Computed values

Task: estimate the r2SCAN meta-GGA result for Co6Al5Ge (Cmmm).
Answer: log-log slope of magnetic moment versus volume 2.14 and B 186 GPa